Calculated properties

formula & symmetry & functional & remark & result \\
\hline
Ti2TaNbCu2Al10 & I4/mmm & DFT (LDA) & doubtful: it includes the strain energy of another functional's geometry & formation enthalpy -0.25 eV per atom \\
Rb$_2$LiCrI$_6$ & P$\bar{3}$m1 & MACE-MPA-0 (machine-learned potential) & - & cell volume per atom 40.3 Å^3/atom \\